Computed values

| formula | space group | system | functional | remark | result |
|---|---|---|---|---|---|
| tetragonal Mn2AuZn | P4/mmm, No. 123 | +2% uniaxial strain along [110] | DFT (LDA) | - | net moment 0.00 μB per atom |
| Ga2PN | P-4m2 | - | DFT-PBE | - | density 4.797 g/cm³; mean distance to the nearest neighbour 2.127 Å; lattice constant a 3.566 Å; lattice constant c 5.020 Å; mean distance from the Ga site to its 4 nearest neighbours 2.187 Å |
| tetragonal Li4SrSe2Br2 | P4/mmm, No. 123 | - | PET-OMAD-S (machine-learned potential) | - | elastic constant C44 3.77 GPa |
| trigonal Sn3S2Se | P-3m1, No. 164 | on the lattice of Cd3S2Se | DFT-r2SCAN | - | theoretical band gap 0.00 eV |
| L10 PtFe | P4/mmm, No. 123 | -1.5% biaxial strain in the (110) plane | MEAM (force field) | not the ground state | energy relative to the unstrained cell 3.764 meV/atom; mean in-plane stress, positive in tension -3.155 GPa |
| tetragonal Cs2SnBrI5 | I4mm, No. 107 | - | DFT (LDA) | - | lattice constant a 7.925 Å; lattice constant c 11.12 Å; density 5.227 g/cm³; mean distance to the nearest neighbour 3.039 Å |
| monoclinic Li3Co2VO6 | C2/m, No. 12 | -3% uniaxial strain along [010] | DFT-PBEsol | - | longest distance from V to its first shell of neighbours 1.982 Å; mean transverse strain 0.769 % |
| 3R-CuRhO2 | - | -1.6% uniaxial strain along [1-100] | optB88-vdW | doubtful | mean electron mass 0.54 electron masses |